K3PaPu2Te6 [C2/m] was studied in r²SCAN+rVV10, where its magnitude of the Pa spin magnetic moment with spin-orbit coupling equals 1.10 μ_B, its magnitude of the Pu spin magnetic moment with spin-orbit coupling equals 5.04 μ_B and its net spin magnetic moment including spin–orbit interaction equals 11.62 μB per formula unit.
Within r²SCAN, Cr6AlSn [R-3] is found to have a magnitude of the Cr spin magnetic moment with spin-orbit coupling of 3.05 μ_B.
Within r²SCAN+U, VFeLi4Te2O12 [P1] is found to have a magnitude of the Fe spin magnetic moment with spin-orbit coupling of 3.96 μ_B.
K2MgPuSe4 [P2/m] was studied in r²SCAN+rVV10, where its magnitude of the Pu spin magnetic moment with spin-orbit coupling equals 3.94 μ_B.
RbNaPuCl6 [P-31c] was studied in r²SCAN+rVV10, where its magnitude of the Pu spin magnetic moment with spin-orbit coupling equals 3.66 μ_B and its net spin magnetic moment including spin–orbit interaction equals 3.84 μB per formula unit.
Within r²SCAN, AuCo4Zr [F-43m] is found to have a magnitude of the Zr spin magnetic moment with spin-orbit coupling of 0.43 μ_B, a magnitude of the Co spin magnetic moment with spin-orbit coupling of 1.78 μ_B and a net spin magnetic moment including spin–orbit interaction of 5.92 μB per formula unit.
YbAu2 [I4/mmm] was studied in r²SCAN, where its magnitude of the Yb spin magnetic moment with spin-orbit coupling equals 0.24 μ_B.
Yb2BaSi3O10 [P2_1/m] was studied in r²SCAN, where its magnitude of the Yb spin magnetic moment with spin-orbit coupling equals 0.87 μ_B.
Y2Ce2CI5 [C2/m] was studied in r²SCAN+rVV10, where its magnitude of the Ce spin magnetic moment with spin-orbit coupling equals 0.94 μ_B.
Within r²SCAN+rVV10, PaH2P2O6 [P-3m1] is found to have a magnitude of the Pa spin magnetic moment with spin-orbit coupling of 0.75 μ_B and a net spin magnetic moment including spin–orbit interaction of 0.94 μB per formula unit.
CrTl2LiCl6 [P-3m1] was studied in r²SCAN+U+rVV10, where its magnitude of the Cr spin magnetic moment with spin-orbit coupling equals 2.72 μ_B.
Within r²SCAN, LiURuO6 [P-31c] is found to have a magnitude of the Ru spin magnetic moment with spin-orbit coupling of 1.48 μ_B.
Within r²SCAN+U, Pu3K5O12 [P-62m] is found to have a magnitude of the Pu spin magnetic moment with spin-orbit coupling of 1.51 μ_B and a net spin magnetic moment including spin–orbit interaction of 4.67 μB per formula unit.
SnSc2FeO6 [P1] was studied in r²SCAN+U, where its magnitude of the Fe spin magnetic moment with spin-orbit coupling equals 3.42 μ_B.
Within r²SCAN, CrCu4Te4 [I-42m] is found to have a magnitude of the Cr spin magnetic moment with spin-orbit coupling of 3.36 μ_B and a net spin magnetic moment including spin–orbit interaction of 2.58 μB per formula unit.
PuI3Br [Imma] was studied in r²SCAN+rVV10, where its magnitude of the Pu spin magnetic moment with spin-orbit coupling equals 4.14 μ_B.
Within r²SCAN, Ir2CoTi [P4/mmm] is found to have a magnitude of the Co spin magnetic moment with spin-orbit coupling of 1.56 μ_B.
Pt14NiCr [P4/mmm] was studied in r²SCAN, where its magnitude of the Cr spin magnetic moment with spin-orbit coupling equals 2.98 μ_B and its magnitude of the Ni spin magnetic moment with spin-orbit coupling equals 1.07 μ_B.
TaRuPt2 [I4/mmm] was studied in r²SCAN, where its magnitude of the Ru spin magnetic moment with spin-orbit coupling equals 0.82 μ_B, its magnitude of the Pt spin magnetic moment with spin-orbit coupling equals 0.20 μ_B and its net spin magnetic moment including spin–orbit interaction equals 1.08 μB per formula unit.
La2Ni4IrSb3 [P-4m2] was studied in r²SCAN, where its magnitude of the Ir spin magnetic moment with spin-orbit coupling equals 0.44 μ_B.
Within r²SCAN+rVV10, In2BiSe4 [I4/m] is found to have a magnitude of the Bi spin magnetic moment with spin-orbit coupling of 0.34 μ_B.
Mn9Ti2Hf [C2/m] was studied in r²SCAN, where its magnitude of the Ti spin magnetic moment with spin-orbit coupling equals 0.53 μ_B.
Pu2YF8 [C2/m] was studied in r²SCAN, where its magnitude of the Pu spin magnetic moment with spin-orbit coupling equals 4.61 μ_B and its net spin magnetic moment including spin–orbit interaction equals 10.73 μB per formula unit.
Sc3LiI8 [R-3m] was studied in r²SCAN+rVV10, where its magnitude of the Sc spin magnetic moment with spin-orbit coupling equals 0.46 μ_B and its net spin magnetic moment including spin–orbit interaction equals 2.00 μB per formula unit.
Mn2NiCuSb2 [R3m] was studied in r²SCAN, where its magnitude of the Mn spin magnetic moment with spin-orbit coupling equals 4.07 μ_B, its magnitude of the Ni spin magnetic moment with spin-orbit coupling equals 0.33 μ_B and its net spin magnetic moment including spin–orbit interaction equals 9.01 μB per formula unit.
NpCuPb2O8 [C2/m] was studied in r²SCAN, where its magnitude of the Cu spin magnetic moment with spin-orbit coupling equals 0.57 μ_B and its magnitude of the Np spin magnetic moment with spin-orbit coupling equals 0.84 μ_B.
Within r²SCAN, NpMg2Li3S6 [C2/m] is found to have a magnitude of the Np spin magnetic moment with spin-orbit coupling of 2.15 μ_B.
Within r²SCAN+U+rVV10, Sn2CoBr6 [C2/c] is found to have a magnitude of the Co spin magnetic moment with spin-orbit coupling of 2.61 μ_B.
Within r²SCAN, CuSr3Sb2O9 [C2/m] is found to have a magnitude of the Cu spin magnetic moment with spin-orbit coupling of 0.69 μ_B.
AuPd7 [Fm-3m] was studied in r²SCAN, where its magnitude of the Pd spin magnetic moment with spin-orbit coupling equals 0.32 μ_B and its net spin magnetic moment including spin–orbit interaction equals 2.12 μB per formula unit.
SnMn2Zr2 [Cmmm] was studied in r²SCAN, where its magnitude of the Mn spin magnetic moment with spin-orbit coupling equals 3.46 μ_B.
Within r²SCAN+U+rVV10, VMgI6 [R-3m] is found to have a magnitude of the V spin magnetic moment with spin-orbit coupling of 1.43 μ_B.